Simulation summary

Hf$_{4}$N$_{3}$ (R3m), neutral point defect V$_{Hf}$ (site 1 of 4), 28-atom host supercell by DFT-PBEsol -> electronic density of states near the Fermi level (within about 0.4 eV) 0.389 states/eV per atom
Hf$_{2}$CN (Pmmn) by DFT-PBEsol -> cell parameter a 3.222 Å, b lattice parameter 4.541 Å, c-axis lattice parameter 6.447 Å, calculated density 13.49 g/cm³, average nearest-neighbor distance 2.257 Å, minimum interatomic distance 2.243 Å
ordered Ga$_{0.5}$Al$_{0.5}$As (Cm), (010) surface, 6.0 Å thick film by PET-MAD-S 1.6 (machine-learned potential) -> E$_{surf}$ 0.8 J m-2
CoRh (R$\bar{3}$m), (11$\bar{2}$0) surface, 6.5 Å thick film by DFT-PBEsol -> E$_{surf}$ 2.6 J m-2